Computed values

(010) La₅YIn₆ surface (Immm), 7.7-Å-thick slab
functional: MS-PBEl
remark: doubtful: it includes the strain energy of another functional's geometry
E_surf: 1.00 J m⁻²

(110) Hf₅CN₄ surface (C2/m), 6.0-Å-thick slab
functional: SevenNet-l3i5 (machine-learned potential)
E_surf: 2.31 J m⁻²

(112̄0) Hf₂AlC MAX phase surface (P6₃/mmc), 8.1-Å-thick slab
functional: MACE-MPA-0 (machine-learned potential)
E_surf: 2.05 J m⁻²

TiRh5 (Cmmm), (100) surface, 7.6 Å film
functional: DFT (r2SCAN)
E_surf: 2.67 J m⁻²

Nb3WMo2 (Cmmm), (100) surface, 6.8 Å film
functional: DFT (r2SCAN)
remark: doubtful: the cells may differ in a second way, such as a distortion that only some of them made, so their differences needn't come from the stated change
E_surf: 2.90 J m⁻²

(112̄0) Mg₃TiRh₄ surface (R3̄m), 10.9-Å-thick slab
functional: PET-MAD-S 1.6 (machine-learned potential)
E_surf: 1.97 J m⁻²

(110) WMo₂Cr surface (P4mm), 4.3-Å-thick slab
functional: DFT (PBEsol)
E_surf: 3.11 J m⁻²

BaAu3Bi3 (P63/m), (0001) surface, 12.0 Å film
functional: PET-MAD-S 1.6 (machine-learned potential)
E_surf: 0.44 J m⁻²

(100) SrIr₂Si₂ surface (I4/mmm), 8.2-Å-thick slab
functional: PET-OMat-S (machine-learned potential)
E_surf: 1.48 J m⁻²

(100) Ag₂HgGeSe₄ surface (I4̄2m), 11.8-Å-thick slab
functional: r2SCAN+D3(BJ)
E_surf: 0.54 J m⁻²

(101) Rh₅AgIn₄ surface (P4/mmm), 9.4-Å-thick slab
functional: DFT (r2SCAN)
E_surf: 1.91 J m⁻²

Cs2Tl3Cl5 (C2/m), (100) surface, 13.3 Å film
functional: DFT (PBEsol)
E_surf: 0.21 J m⁻²